{"compound": "Mo11W12VO48", "space_group": "Cmmm", "method": "r2SCAN+U", "ρ_calc [g/cm3]": 8.04, "E_compound − E_competing phases [meV/atom]": 0}
{"compound": "Ca2Sn3O8", "space_group": "C2/m", "method": "r²SCAN", "ρ_calc [g/cm3]": 5.20, "E_compound − E_competing phases [meV/atom]": 16, "E_coh [eV atom⁻¹]": 5.13}